Simulation summary

IGZO [P2/m], Zn-site Li complexed with O-site N, with its cations ordered, in its lowest form at each charge
functional: HSE06
remark: the supercell may bias an open shell's anisotropy; not checked against measurements
shift of the defect formation energy on -1.5% hydrostatic volume change, q = +3, Fermi level pinned at the valence band maximum: 215 meV
shift of the defect formation energy on +1.5% hydrostatic volume change, q = +3, Fermi level pinned at the valence band maximum: -225 meV
E_form(ε_biax = -2%) − E_form(ε_biax = 0), (001) plane, q = +3, EF = EV: -46 meV
E_form(ε_biax = +2%) − E_form(ε_biax = 0), (001) plane, q = +3, EF = EV: -172 meV
change in defect formation energy at -1% strain under uniaxial stress along [100], charge state +3, Fermi level at the VBM: 50 meV
change in defect formation energy at +1% strain under uniaxial stress along [100], charge state +3, Fermi level at the VBM: -58 meV